Calculated properties

Compound	Functional	Remark	Result
Ga substituting for Si in atomic plane 1 of the interface between amorphous Ti0.50(Si,Ge)0.50 and Si0.5Ge0.5 (site 1, coordinated by 2 Ge and 2 Si, sample 13)	r2SCAN (our DFT code, on VASP's structure, k points: 4)	-	energy of segregation from the bulk -0.25 eV; change in electron Schottky barrier height 0.07 eV
(20-23) Ru GB with C solute in interstitial void 3	DFT-r2SCAN	-	segregation energy per defect -0.61 eV; excess volume 0.473 Å
O on Ir/Re/Ir(111) (ε = +4%)	r2SCAN (our DFT code, free layers: 2, k points: 12, layers: 4)	-	O chemisorption energy at 1/4 ML -1.82 eV; differential adsorption energy of oxygen on going from 1/4 to 1/2 monolayer -1.35 eV
S migration from O via Si⁴⁺ to S substituting for O in amorphous SiO2 (model E, site 31, Si–O–Si angles 120° and 120°)	r2SCAN (CP2K, relaxed, arrangements: 3, test path: True)	-	migration barrier 1.27 eV
O_ads on Ti(0001) (O2 dose 3 L, dosing temperature 350 K)	the mean of r2SCAN and BEEF-vdW	-	differential O adsorption energy at the final coverage -5.83 eV; mean adsorption energy of oxygen -6.03 eV
atomic oxygen on a +2% strained V(110) surface	r2SCAN (VASP, four layers)	-	E_ads(O) from 1/2 to 1 ML -4.00 eV
Σ13(510) Mo grain boundary with C at interstitial site 1 and C substituted at the tight site	DFT-r2SCAN	-	segregation energy per defect -1.53 eV; grain-boundary energy γGB 0.0100 J m-2; excess volume 0.771 Å; specific resistance γR 0.977 fΩ m²
boron impurity occupying silicon site 2 in plane 3, surrounded by 4 Si, at an amorphous Ti0.50Si0.50 contact on silicon (sample 26)	r2SCAN (our DFT code, unrelaxed, k points: 4)	-	energy of segregation from the bulk -0.96 eV; change in electron Schottky barrier height 0.290 eV
oxygen adsorbed on -1.3%-strained Fe(110) with a subsurface V layer	the mean of r2SCAN and BEEF-vdW	a layer is far from its own lattice	O chemisorption energy at 1/4 ML -3.34 eV; energy to exchange the top two layers with adsorbed oxygen -0.59 eV per atom
O adlayer formed by exposing a monolayer of Pd on Pt(111) to 3 langmuir of O2 at 350 K	r2SCAN (VASP)	-	differential O adsorption energy at the final coverage -1.45 eV; mean adsorption energy of oxygen -1.45 eV
Σ5(310) GB in Mo with O substituted at the compressed site	DFT-r2SCAN	-	segregation energy per defect -2.39 eV; excess volume 0.734 Å
oxygen on a monolayer of Pt on Ru(0001), after 3 L of O2 at 350 K	kinetic Monte Carlo on BEEF-vdW (VASP)	-	O_ads coverage 0.00 ML
O_ads on W(110) (O2 dose 1.38 L, dosing temperature 300 K)	kinetic Monte Carlo on BEEF-vdW (VASP, hop ceiling: 3, runs: 64)	-	O_ads coverage 0.35 ML
arsenic diffusion via the Si⁰–Si²⁺–O pathway at a rough SiO2/Si(001) interface (entry 27: d(Si–Si) = 2.45 Å, ∠Si–O–Si = 142°)	r2SCAN (CP2K, on a learned potential's structure, spin orbit: False)	-	migration barrier 2.08 eV
phosphorus dopant replacing silicon at film site 1, next to 4 Ti and 1 Si atoms, in sample 1 of an amorphous Ti0.50Si0.50 contact to silicon	HSE06 with spin–orbit coupling	-	energy of segregation from the bulk -1.26 eV; change in electron Schottky barrier height 0.049 eV
selenium impurity occupying silicon site 2 in plane 3, surrounded by 4 Si, at an amorphous Ni0.50Si0.50 contact on silicon (sample 4)	DFT-r2SCAN	-	volume change on adding the dopant 5.22 Å³; residual energy E_res after removing the dopant 0.00069 eV; residual volume change after dopant removal (absolute value) 0.32 Å³
interfacial Si hop via Si⁰-Si²⁺-O in Si(110)/SiO2 (model H, entry #9, 2.36 Å Si-Si bond, 122° Si-O-Si angle)	HSE06 (CP2K, on relaxed structures, arrangements: 3, auxiliary basis: admm-tz2p)	-	formation energy with respect to the atom in crystalline silicon 2.87 eV
O_ads on Ru(0001) (O2 dose 3 L, dosing temperature 300 K)	the mean of r2SCAN and BEEF-vdW	-	differential O adsorption energy at the final coverage -2.26 eV; mean adsorption energy of oxygen -2.71 eV
aluminum impurity occupying silicon site 3 in plane 2, surrounded by 4 Si, at an amorphous Ni0.50Si0.50 contact on silicon (sample 4)	r2SCAN (our DFT code, on VASP's structure)	-	energy of segregation from the bulk -0.19 eV; change in electron Schottky barrier height 0.188 eV
Σ9(114) tungsten bicrystal with sulfur occupying grain-boundary interstice 1	r2SCAN (CP2K, on a learned potential's structure, mesh ang: 28, transmission mesh ang: 130)	-	specific resistance γR 2.084 fΩ m²
O adlayer formed by exposing a monolayer of Pd on Au(111) to 10 langmuir of O2 at 450 K	the mean of r2SCAN and BEEF-vdW	-	differential O adsorption energy at the final coverage -1.25 eV; mean adsorption energy of oxygen -1.34 eV
elimination of COF2 from (H3C)3Si-OCF3	ωB97M-V (Psi4, def2-TZVPD)	-	ΔE‡ 1.508 eV
Σ = 9 (114) CSL boundary in rhodium containing Si in interstitial void 2, B in interstitial void 3 and B in place of the tightly packed host atom	DFT-r2SCAN	-	segregation energy per defect -0.18 eV; grain-boundary energy γGB 1.04 J m-2; excess volume 1.03 Å; specific resistance γR 0.778 fΩ m²
a Σ17(530) grain boundary in Cu with C in hole 1	r2SCAN (our DFT code, on a learned potential's structure, mesh ang: 45)	-	segregation energy per defect -0.64 eV; grain-boundary energy γGB 0.66 J m-2
B hopping along Si²⁺-O-Si²⁺ at a Si(001)/SiO2 interface, model A (across 23: Si-O-Si 148°) at -1.2% strain	DFT-HSE06	-	E_final − E_initial for the jump -0.710 eV
P-doped Rh Σ27(115) grain boundary (interstitial site 1)	DFT-r2SCAN	-	segregation energy per defect -1.77 eV; grain-boundary energy γGB -0.1 J m-2; excess volume 0.677 Å
O-decorated Σ3(111) GB in Ir (interstitial position 2)	DFT-r2SCAN	-	segregation energy per defect -1.66 eV; grain-boundary energy γGB -3.96 J m-2; excess volume 1.25 Å; specific resistance γR 0.705 fΩ m²
atomic oxygen on a +1.5% strained Ni(111) surface	BEEF-vdW (VASP, free layers: 2, k points: 18, layers: 4)	-	O chemisorption energy at 1/4 ML -2.20 eV; work function shift at 1/4 ML coverage 0.85 eV
Σ11 CSL boundary in Mo with a (332) boundary plane	r2SCAN (our DFT code, on a learned potential's structure, coarse mesh)	-	grain-boundary energy γGB 1.904 J m-2
Cu Σ11(113) GB (3× supercell) with O substituted at its most open site and a vacancy at its most compressed site	r2SCAN (CP2K, on a learned potential's structure, mesh ang: 39, transmission mesh ang: 200)	-	specific resistance γR 0.548 fΩ m²
Ga hopping along O-Si⁴⁺-O at a Si(110)/SiO2 interface, model E (around 30: Si-O-Si 169° and 150°) with charge +1	HSE06 (VASP, on relaxed structures, arrangements: 3, fock grid: Normal, force limit: 0.015)	-	formation energy referenced to the atom in crystalline Si and the host in the same charge state 2.21 eV
Si-site Al at the junction of amorphous Ti0.50Si0.50 with Si (sample no. 7, layer 2, site no. 3, local environment: 1 Ti, 4 Si)	HSE06 with spin–orbit coupling	-	energy of segregation from the bulk -1.38 eV; change in electron Schottky barrier height 0.270 eV